Simulation summary

## ordered PbS₀.₂₅Se₀.₅Te₀.₂₅ in Cm, two-dimensional crystal, thickness 1 layer
HSE06@PBE results
remark: doubtful
VBM depth below vacuum: 4.67 eV

## YP in Fm-3m, (001) surface, 16.8 Å film
r2SCAN results
specific surface energy: 0.81 J/m²

## ordered Si₀.₅Ge₀.₅ in P2₁
GFN1-xTB (tight binding) results
volume per atom: 21.3 Å3/atom

## L21 InNi₂Ti
r2SCAN results
electronic density of states near the Fermi level (within about 0.4 eV): 0.756 states/eV per atom

## SnHfSi₂O₈ in I4̄m2
PBE results
unit-cell parameter a: 6.608 Å
lattice parameter c: 6.055 Å

## Al₃Ag, film with its surfaces parallel to the (112̄0) planes, ~10 Å thick
r2SCAN results
electronic density of states near the Fermi level (within about 0.2 eV): 0.408 states/eV per atom

## GaAlIn₄Sb₆ in Pm
PBEsol results
ΔH_f: -0.08 eV atom⁻¹

## α-Si3N4 in P31c, neutral Si-on-N antisite (site 4 of 4), 28-atom cell, Si-rich
MACE-MPA-0 (machine-learned potential) results
defect formation energy: 4.20 eV